Calculated properties

With r2SCAN, we obtain for Ca₂CdZnTe₂Se₂ [Pmm2] a crystallographic density D_x of 4.129 g/cc, a nearest-neighbor distance averaged over all atoms of 2.683 Å, a cell parameter a of 4.430 Å, a unit cell dimension b of 9.237 Å, a length of lattice vector c of 6.595 Å and a Ca-site bond length averaged over the 4 nearest neighbours of 2.927 Å.